DFT results

compound & symmetry & case & functional & remark & result \\
\hline
removal of one bromine atom from an isolated GeF$_3$Br molecule to leave GeF$_3$ & - & - & ωB97M-V//ωB97X-D3(BJ) & not checked against measurements & bond dissociation energy D_0 3.29 eV \\
gaseous AlMe2(vinyl) & - & name: dimethyl(vinyl)aluminium & r2SCAN-D4//ωB97X-D3(BJ) & not checked against measurements; the ion is at best metastable & adiabatic electron affinity EA_ad 0.20 eV; vertical detachment energy of the anion 0.87 eV \\
SiCH3(a) → CH3(a) + Si(a) on the Co(0001) facet & - & - & RPBE//rev-vdW-DF2 & - & energy barrier for the surface reaction from the adsorbed initial state 1.65 eV \\
the gas-phase reaction SnMe3(OPh) → SnMe3 + OPh & - & - & r2SCAN-D4//PBE0-D3(BJ) & not checked against measurements & reaction enthalpy for bond cleavage at 298 K 269.3 kJ/mol \\
polar dissociation of an isolated CuF(NH$_2$) molecule to Cu(NH$_2$)⁺ and F⁻ by electron impact & - & - & B2GP-PLYP-D3(BJ)//ωB97X-D3(BJ) & not checked against measurements; the double hybrid and the other functionals disagree & 0 K thermochemical limit for the reaction 8.01 eV \\
MgO & Fm-3m & interstitial Ni, neutral, 1e20 defects/cm³ & r2SCAN + T-matrix and Boltzmann transport & this method missed its lab check; rough, as an atom is too loosely held to be harmonic & mean phonon-defect scattering rate τ⁻¹ at a frequency of 2 THz 61 ns⁻¹; mean phonon-defect scattering rate τ⁻¹ at a frequency of 3 THz 250 ns⁻¹; mean phonon-defect scattering rate τ⁻¹ at a frequency of 4 THz 360 ns⁻¹; mean phonon-defect scattering rate τ⁻¹ at a frequency of 6 THz 240 ns⁻¹; mean phonon-defect scattering rate τ⁻¹ at a frequency of 8 THz 220 ns⁻¹; mean phonon-defect scattering rate τ⁻¹ at a frequency of 12 THz 270 ns⁻¹ \\
amorphous 2:3:1 indium-gallium-zinc oxide & - & O atom (bonded to 2 In and 1 Ga; 2.66 Å from the defect) at interstitial H (charge -1; as a hydroxyl; nearest metals Zn at 2.4 Å, In at 2.5 Å, In at 2.5 Å, In at 2.6 Å and In at 2.9 Å) & DFT-r2SCAN & not checked against measurements; a learned potential made the glass; metals trap two of the electrons, and in HSE06 such forms are almost never as stable as charge +1; includes a lasting rearrangement of the glass; without the cell's charged background, about 0.2 eV higher per unit of positive charge; with the core hole its sign may differ & initial-state O 1s core-level binding energy shift relative to the O average in the defect-free film -0.43 eV; initial-state oxygen 1s core-electron binding energy minus that of the same atom without the defect -0.37 eV \\
Si(nPr)(OMe)3 adsorbed on β-Si3N4(0001) with 6.0 NH2 and 6.0 NH per nm² & - & coverage 0.67 per nm², intact & rev-vdW-DF2//r2SCAN+rVV10 & not checked against measurements & adsorption energy E$_{ads}$ (negative = exothermic) -0.69 eV \\
bare Ru(0001) versus AlN(0001), with NH2 on three in four of the top Al atoms and NH3 on the rest & - & initial uptake of (1-ethyl-1,4-cyclohexadiene)(ethylbenzene)ruthenium with no inhibitor, precursor at 10 Pa & transition-state theory on rev-vdW-DF2//r2SCAN+rVV10 (no better than guessing on published processes) & this method missed its lab check on sticking probabilities; first steps on ideal surfaces, not a film's selectivity; this approach missed its lab check on selectivity; uptake on AlN is rough; uptake on Ru(0001) may be too high & log10(R_Ru(0001)/R_AlN) for uptake at 150 °C 25.7; log10(R_Ru(0001)/R_AlN) for uptake at 250 °C 22.3; log10(R_Ru(0001)/R_AlN) for uptake at 350 °C 19.9 \\
transformation of surface-bound Hf(NH)Cl$_3$ into surface-bound Hf(HCl)NCl$_2$ on the hafnium/nitrogen-terminated (100) face of HfN & - & - & harmonic transition-state theory on rev-vdW-DF2 & this method missed its lab check on barriers; the program warned about an electronic state; probably too high; no saddle, and the path may rise further & log10 of the forward rate coefficient in s⁻¹ at 200 °C -18.9; log10 of the forward rate coefficient in s⁻¹ at 300 °C -13.2; log10 of the forward rate coefficient in s⁻¹ at 400 °C -9.1 \\
Fe & Im-3m & H migration by the interstitial mechanism, ferromagnetic, at the highest saddle for diffusion in three dimensions, H next to 5 Fe & RPBE & - & ħω of H (softer of two modes perpendicular to the path, fixed host) 137 meV; vibrational quantum of H for the higher of two modes orthogonal to the reaction coordinate (rigid host) 233 meV \\
zinc-blende GaAs & No. 216 & pair made of a Ga monovacancy and an As monovacancy, charge -2 & DFT-r2SCAN & such values missed their lab check, which had only other elements; one k-point can split like atoms by about 0.3 eV & ΔE$_B$(Ga 2p) relative to the perfect crystal (initial state, mean of 2 atoms 2.7 Å from the defect centre) 0.06 eV; initial-state Ga 2p core-level binding energy shift relative to the pristine crystal for an atom 3.4 Å from the defect center 0.32 eV; average initial-state Ga 2p core-level shift (CLS, binding-energy scale) from pristine bulk for 4 atoms in the shell 4.1 Å from the defect center, lower in value of the shell's 2 environments -0.68 eV; average initial-state Ga 2p core-level shift (CLS, binding-energy scale) from pristine bulk for 2 atoms in the shell 4.1 Å from the defect center, higher in value of the shell's 2 environments -0.57 eV; ΔE$_B$(Ga 2p) relative to the perfect crystal (initial state, mean of 3 atoms 4.9 Å from the defect centre) -0.61 eV \\
rutile GeO2 & P42/mnm & interstitial As & DFT-HSE06 & the guest may have taken a host atom's site & d$_{min}$(As–O), q = +5 1.76 angstrom \\
Σ21 (111) twist grain boundary in fcc Ir & - & - & DFT-r2SCAN & this method missed its lab check & grain boundary energy 0.913 J m⁻²; area-normalised excess volume 0.13 angstrom \\
gas-phase reaction Mo(OEt)5 → Mo(OH)(OEt)4 + C2H4 & - & - & ωB97M-V//PBE0-D3(BJ) & not checked against measurements & one-step activation enthalpy at 298 K 230.1 kJ/mol; Gibbs free energy of activation at 298 K and 1 bar (one step) 232 kJ/mol; Gibbs free energy of activation at 500 K and 1 bar (one step) 232 kJ/mol; Gibbs free energy of activation at 700 K and 1 bar (one step) 232 kJ/mol \\
reaction Ni(acac)* → Ni* + acac* on Al/Ni-terminated NiAl(110) precovered with 12.8 Al per nm² & - & 0.94 nm² cell, acac: acetylacetonate & RPBE//rev-vdW-DF2 & an adsorbed state may be short-lived & energy barrier for the surface reaction from the adsorbed initial state 0.07 eV \\
α-Al$_2$O$_3$ & No. 167 & N dopant on an O site, charge +5, N relaxed off the site, like an interstitial beside a vacancy, no free-carrier scattering, 1e20 defects/cm³ & PBEsol (partly with r2SCAN force constants) + T-matrix and Boltzmann transport & the same calculation in r2SCAN missed its lab check on dopants that give free carriers & mean phonon-defect scattering rate at 2 THz (mass perturbation only) 0.00042 ns⁻¹; mean phonon-defect scattering rate at 3 THz (mass perturbation only) 0.0021 ns⁻¹; mean phonon-defect scattering rate at 4 THz (mass perturbation only) 0.0067 ns⁻¹; mean phonon-defect scattering rate at 6 THz (mass perturbation only) 0.037 ns⁻¹; mean phonon-defect scattering rate at 8 THz (mass perturbation only) 0.083 ns⁻¹; mean phonon-defect scattering rate at 12 THz (mass perturbation only) 2.4 ns⁻¹ \\
trimethylsiloxy-functionalized α-cristobalite SiO$_2$(101) (2.4 OSiMe3 and 2.4 OH per nm²) with adsorbed C$_2$H$_2$ & - & coverage 0.61 per nm², reacted: C3H5 (with CH3 from the surface, on Si) & ωB97M-V//r2SCAN+rVV10 & not checked against measurements; one of several forms of this termination; other products may be lower & E$_{ads}$ for reactive adsorption from the gas phase (negative if exothermic) -1.90 eV \\
hydroxylated tetragonal SrTiO3(001), SrO-ended, with 3.3 OH that bridge two Sr and 3.3 lattice OH per nm² & - & surface Sr atom (bonded to 8 O; 1.6 Å below the surface's top heavy atom; one of 8 alike) & PBEsol ΔSCF on r2SCAN+rVV10 geometries & its lab check passed, but had no case like this; the real surface's full reconstruction is left out; the surface is metastable, as it has a lower form & E$_B$(Sr 3d5/2) − E$_B$(substrate Sr 3d5/2) 0.60 eV \\
otherwise H-covered Si(110) & - & reaction Si2Cl6(g) → Si2Cl5* + Cl* (dissociative adsorption) at two bonded surface atoms (bare Si and bare Si), 1.25 nm² cell & HSE06-D3(BJ)//r2SCAN+rVV10 with a ωB97M-V cluster correction & not checked against measurements & pre-reaction adsorption energy (negative = energetically favorable) -0.55 eV; product energy relative to the isolated reactants -2.37 eV \\
amorphous 1:1:2 indium-gallium-zinc oxide & - & Zn atom (with a share of the trapped electrons; neighbours O at 1.98, 2.00 and 2.12 Å; nearest metal Zn at 2.74 Å; 4.29 Å from the defect) at interstitial H (charge -1; as a hydroxyl; nearest metals Zn at 2.4 Å, Zn at 2.4 Å, Zn at 2.5 Å, Ga at 2.8 Å and In at 3.0 Å) & LAK ΔSCF on r2SCAN geometries & not checked against measurements; a learned potential made the glass; it may ionize in a larger cell; metals trap two of the electrons, and in HSE06 such forms are almost never as stable as charge +1; without the cell's charged background, about 0.2 eV higher per unit of positive charge & ΔBE(Zn 2p) relative to the Zn mean in the defect-free film -0.30 eV \\
elementary step MoO$_2$Cl* → MoOCl* + O* on Si-terminated MoSi$_2$(10$\bar{1}$1) (hexagonal phase) & - & - & rev-vdW-DF2 & this method puts whole depositions too far uphill & reaction energy with each species adsorbed separately -0.03 eV \\
ZnInGaO$_4$ & No. 160 & Ca dopant on a Ga site, ordered model, charge -1, no free-carrier scattering, 1e20 defects/cm³, 300 K, relaxation-time approximation & HSE06 (partly with r2SCAN force constants) + T-matrix and Boltzmann transport & the same calculation in r2SCAN missed its lab check on dopants that give free carriers; the defect's scattering is probably a little low; the real, disordered material conducts heat much less well & frequency at which the cumulative κ$_L$ reaches 50% of its total 1.7 THz; phonon mean free path (MFP) at which cumulative κ reaches 50% of the total 210 nm \\
clean molybdenum (110) surface & - & reaction Ru(EtCp)2 → Ru(EtCp)* + EtCp* (Ru(EtCp)2 = bis(ethylcyclopentadienyl)ruthenium) at a full inhibitor layer of pyridine (bound by pyridine → C5H4N* + ½ H2; 4.6 per nm²), 1.54 nm² cell & optB88-vdW//r2SCAN+rVV10 & not checked against measurements; from a constrained structure, not a true saddle & E$_{TS}$ relative to the separated reactants 6.07 eV; activation barrier from the adsorbed state 7.01 eV; inhibitor-induced shift in transition-state energy (inhibited minus uninhibited surface, each at its best site) 8.25 eV \\